compound  space group  system  functional  result
wurtzite AlN  P6$_{3}$mc, #186  Nb$_{\mathrm{Al}}$ center  DD-RSH-CAM  distance from the Nb atom to its nearest neighbour, N (charge -1) 2.09 Å; displacement of the Nb atom from the lattice site (charge -1) 0.20 Å; distance from the Nb atom to its nearest neighbour, N (charge -2) 2.11 Å; displacement of the Nb atom from the lattice site (charge -2) 0.22 Å
ordered In$_{0.125}$Al$_{0.875}$N  Cm, #8  Nb$_{\mathrm{In}}$ center, an ordered alloy  DD-RSH-CAM  distance from the Nb atom to its nearest neighbour, N (charge +2) 1.92 Å; displacement of the Nb atom from the lattice site (charge +2) 0.04 Å; distance from the Nb atom to its nearest neighbour, N (charge +1) 1.96 Å; displacement of the Nb atom from the lattice site (charge +1) 0.10 Å; distance from the Nb atom to its nearest neighbour, N (charge 0) 2.04 Å; displacement of the Nb atom from the lattice site (charge 0) 0.23 Å
α-Si3N4  P31c  Nb on Si's site, on the 6c site with 4 N neighbours at a mean 1.74 Å  HSE06  distance from the Nb atom to its nearest neighbour, N (charge +1) 1.90 Å; displacement of the Nb atom from the lattice site (charge +1) 0.10 Å; distance from the Nb atom to its nearest neighbour, N (charge 0) 1.94 Å; displacement of the Nb atom from the lattice site (charge 0) 0.16 Å; distance from the Nb atom to its nearest neighbour, N (charge -1) 1.99 Å; displacement of the Nb atom from the lattice site (charge -1) 0.28 Å